Q: What does r2SCAN on r2SCAN+rVV10 geometries give for a Br atom (bonded to Ge; one of 4 alike) of gaseous germanium tetrabromide (GeBr4) (isolated molecule)?
A: The Bader charge of Br (ground state) is -0.38 e and the Bader charge of Br (with the core hole, counting its charge) is 0.22 e.